Simulation summary

Crystal, System, Theory, Remark, Result
amorphous SiO2 with 4.1 F per nm², "ligand transfer F* + AlCl2(CH3) → Cl* + AlFCl(CH3), which hands Cl to a top Si atom (originally bonded to 3 O and 1 F), 1.45 nm² cell", ωB97M-V//r2SCAN+rVV10 with a CCSD(T) cluster correction, "r2SCAN+rVV10 missed its lab check on barriers; a higher saddle may lie on the way; one patch of a glass that a learned potential made; the surface is metastable, as it has a lower form", "Ea from the adsorbed state 1.13 eV; energy of the TS referenced to the separated reactants 0.32 eV; energy barrier of the back reaction from the adsorbed products 1.03 eV; maximum energy climb along the path through desorption, from any state to a later one 1.15 eV"
clean Si(100)-p(2×2) surface with buckled dimers, "etch step CF3I(g) → CF3 (on 1 Si) + I (on 1 Si) (CF3I breaking its C-I bond), periodic slab with a lateral area of 1.18 nm²", RPBE//r2SCAN+rVV10, not checked against measurements, Ea (from the adsorbed state) 0.44 eV; ΔE‡ measured from the separated reactants 0.24 eV; energy barrier for the reverse reaction 2.58 eV
"Ge(110), with one H on each top Ge atom", "etch step (*Ge)(*GeH)2GeH + CF2(g) → (*Ge)(*GeH)GeH-CF2-*GeH (CF2 inserting into the Ge-Ge chain bond), 1.36 nm² cell", HSE06-D3(BJ)//r2SCAN+rVV10 with a ωB97M-V cluster correction, r2SCAN+rVV10 missed its lab check on barriers; a barrierless path may exist, Ea (from the adsorbed state) 1.21 eV; ΔE‡ measured from the separated reactants 1.06 eV; energy barrier for the reverse reaction 2.17 eV; largest energy rise from any state to a later one on the reaction profile (overall barrier) 1.21 eV
"OH- and H-capped Si0.5Ge0.5(100) (OH on the Si, H on the Ge of each dimer, on alternate sides of the row)", "reaction O-H* + AlMe3 → O-AlMe2* + CH4 (first ligand exchange), 1.22 nm² slab cell", r2SCAN+rVV10, this method missed its lab check on barriers; one random arrangement of the alloy, Ea from the adsorbed state 0.57 eV; apparent barrier referenced to separated reactants -0.83 eV; reverse barrier height with respect to the products in their adsorbed state 1.50 eV